gaseous AlMe2(hfac), hfac: hexafluoroacetylacetonato; PBE0-D3(BJ); Al-C distance (centre to ligand) 1.945 Å; Al-O distance (centre to ligand) 1.876 Å; intrinsic atomic orbital charge on the central Al 1.24 e; Bader charge on the central Al 2.41 e
reaction SiH3OCH(CH2N(CH3)2)(CH3)* → dmap* + SiH3* on Ni/Si-terminated NiSi(010) (axes b < a < c), dmap: 1-dimethylamino-2-propoxide; optB88-vdW//rev-vdW-DF2 (remark: the same calculation in rev-vdW-DF2 missed its lab check; the saddle has no imaginary mode on a rigid slab; the barrier may be too low, as DFT didn't follow the whole path; it probably has a faster way to split; the top lies below the separated reactants or products); activation barrier from the adsorbed reactant -0.05 eV; energy of the transition state relative to the gas-phase reactant -1.56 eV
CH3NC(CH3)NC_ads on ruthenium (10-15); rev-vdW-DF2; net Bader charge on the adsorbate -0.84 e; work function change on adsorption (one adsorbate per 1.35 nm²) -0.60 eV; highest harmonic wavenumber of the adsorbate 3041 cm-1
ZnSe [F-43m], Mn on Zn's site at the coherent twin boundary on (111), a rotation twin, charge 0; PBEsol on r2SCAN geometries (remark: not checked against measurements); segregation energy (on the site nearest the fault plane, negative if bound) -0.010 eV
bare α-Al2O3(0001), ordered monolayer of the sulfonic acid C12H26O3S (R-SO3H → RSO3* + H*, R = dodecyl, H* on a surface anion), 3.41 molecules per nm², 2 per cell; r2SCAN+rVV10 on rev-vdW-DF2 geometries (remark: not checked against measurements); reaction energy per molecule (from the uncoated surface and the gas, negative if favourable) -3.96 eV
P63mc ZnO containing 1.2×10²¹ cm⁻³ of Sc_Zn substitutional defects (2.78% of Zn sites), neutral dopants in a periodic supercell, undoped r2SCAN lattice parameters, without SOC; DFT (r2SCAN) (remark: not checked against measurements); dopant scattering potential for electrons (rms matrix element times cell volume, between states 0.60 Å⁻¹ apart and 1.05 eV from the band edge) 21 eV Å³
(0001)-oriented 4H-SiC whose topmost Si atoms each carry one OH, bis(ethylcyclopentadienyl)ruthenium adsorbed, cell footprint 0.98 nm²; rev-vdW-DF2//r2SCAN+rVV10 (remark: not checked against measurements; on the hexagonally stacked one of this polytype's two terraces); molecular adsorption energy (negative if bound) -0.70 eV
initially unpassivated platinum (111) surface with chlorine adsorbed to an areal density of 5.0 atoms/nm², removal of one surface atom as Pt(g), simulation cell with a 0.80 nm² cross-section parallel to the surface; rev-vdW-DF2//r2SCAN+rVV10 (remark: not checked against measurements; an upper bound); removal energy (at the easiest site found, with any ligands taken from the surface) 6.04 eV